Calculated properties

compound, symmetry, system, method, remark, result
ordered Ga0.125Al0.875N, Cm, "Ir atom occupying an Al lattice site (Ir_{Al}), atomically ordered alloy, substitution at the 4b Wyckoff site, 4 neighbouring N atoms, average site–N distance 1.89 Å", HSE06, a charge may not be stable, minimum stable charge state -3 e
aluminium nitride, -, "Sc atom occupying an Al lattice site neighboring a native N interstitial (Sc_{Al}–N_{i}), charge -3, atom: Sc with 5 N at 2.10 to 2.14 Å, part of the defect", r2SCAN, -, ground-state q_Bader(Sc) 1.81 e
monoclinic hafnium dioxide, -, "Ba atom occupying a Hf lattice site neighboring the O vacancy (Ba_{Hf}–V_{O}), at the O site with 3 Hf neighbors (average distance 2.08 Å), spin moment 0 μB in the -2 charge state and 1 μB in the -3 charge state", HSE06, -, (−2/−3) thermodynamic transition level above the valence band edge 5.63 eV; (−2/−3) thermodynamic transition level below the conduction band edge 0.09 eV
reaction Al(CH3CH(CH2)CH3)Cl2* → Al(CH3CH(CH2)CH3)Cl* + Cl* on Al-terminated D023-ZrAl3(110), -, -, rev-vdW-DF2, -, r(Al···Cl) of the scissile bond in the transition structure 3.15 Å; TS imaginary mode frequency with a frozen slab (absolute value) 67 1/cm; Bader charge on the adsorbate in the transition state (net) -1.31 e; zero-point energy contribution to the forward activation barrier -0.01 eV
"HBr-adsorbed β-Si3N4(10-10) (3.0 molecules/nm², initially bare)", -, 1.32 nm^2 surface supercell, r2SCAN+rVV10, "a rebuilt layer, which a real surface needn't reach", mean net atomic charge (Bader) of added H with 1 N neighbours 0.44 e; mean length of the H-N bonds formed by added H with N coordination number 1 1.016 Å
a-In-Zn-O (cation ratio In:Zn = 5:1), -, "O atom (bonded to 3 In and 1 Zn at 2.08 to 2.17 Å), pristine, quenched model 4", LAK on r2SCAN geometries, such values missed their lab check; a learned potential made the glass, ¹⁷O quadrupolar coupling constant C_Q 2.57 MHz
amorphous Ga2O3, -, "Ga atom (bonded to 4 O; 3.03 Å from the defect) at an O vacancy (charge +2; the missing O was bonded to 3 Ga; nearest metals Ga at 1.9 Å, Ga at 2.4 Å, Ga at 2.7 Å, Ga at 3.0 Å and Ga at 3.2 Å)", HSE06 on r2SCAN geometries, such values missed their lab check; a learned potential made the glass, ⁷¹Ga NMR quadrupolar coupling parameter C_Q -16.7 MHz
ordered Hf0.5Zr0.5O2, Pc, "Ga atom occupying a Hf lattice site neighboring a W atom occupying a Hf lattice site (Ga_{Hf}–W_{Hf}), polar orthorhombic phase, Hf and Zr in alternate (001) planes, charge 0, spin 1/2, about C1 symmetry, nucleus: Zr with 7 O at 2.06 to 2.27 Å, 3.39 Å from the atom with the most spin", HSE06, hardly checked against measurements for such a metal; the isotropic part lacks core polarization, axial hyperfine parameter b of ⁹¹Zr (defined by A∥ = a + 2b) -0.76 MHz
gas-phase protolysis Ti(N(CH3)2)3Cp + HI → Ti(N(CH3)2)2CpI + HN(CH3)2, -, -, transition-state theory with Eckart tunneling on r2SCAN-D4//ωB97X-D3(BJ), "the same calculation in ωB97M-V missed its lab check on rates; in ωB97M-V at 300 °C it's limited by collisions, so only an upper bound; overstated, as the saddle lies below the reactants", "log10 rate constant (cm3 molecule-1 s-1, 100 °C, high-P limit) -9.6; log10 rate constant (cm3 molecule-1 s-1, 200 °C, high-P limit) -9.6; log10 rate constant (cm3 molecule-1 s-1, 300 °C, high-P limit) -9.5; log10 rate constant (cm3 molecule-1 s-1, 400 °C, high-P limit) -9.6"
the reaction cyclo[CH2CH2CHCHCH2CHCHCH]* + O* → cyclo[CCH2CH2CHCHCHCH2CH]* + OH* on Ir(100), -, -, rev-vdW-DF2, -, r(C···H) of the scissile bond in the transition structure 1.35 Å; transition-state H–O distance for the bond being formed 1.24 Å; TS imaginary mode frequency with a frozen slab (absolute value) 1437 1/cm; Bader charge on the adsorbate in the transition state (net) -0.72 e; zero-point energy contribution to the forward activation barrier -0.15 eV
reaction HN(CH3)2* → N(CH3)2* + H* on Al-terminated γ-TiAl(110) precovered with 8.8 C per nm², -, cell cross-section 1.37 nm^2, harmonic transition-state theory on optB88-vdW//rev-vdW-DF2, the same calculation in rev-vdW-DF2 missed its lab check on clean surfaces' barriers; the surface itself rearranges; the layer rearranges into a lower form than its reference; an adsorbed state may be short-lived; the layer has a lower arrangement that the search missed; counts from the reactant's rearranged layer; may include a further rebuilding of the surface; the layer is metastable, log10 of the backward rate constant in site⁻¹ s⁻¹ at 300 °C and unit coverages 1.2
thermal ALD of Ni on Ni(111) using Ni(dmap)2 followed by O2 and then CH3OH, -, "doses: 10 Pa for 2 s then 100 Pa for 10 s then 100 Pa for 10 s, with 5 s purges, dmap: 1-dimethylamino-2-propoxide", a mean-field microkinetic model on r2SCAN+rVV10//rev-vdW-DF2 (worse than guessing on published processes), "this model missed its lab check; the model has no sink for the precursor's carbon, so any that stays limits growth; saturation is unsure, as dense layers rebuild the surface; no growth of Ni, with solid NiO favoured; that may be false, as this functional puts deposition too far uphill", net growth per cycle (GPC) of Ni at 100 °C 0.00 atoms/nm²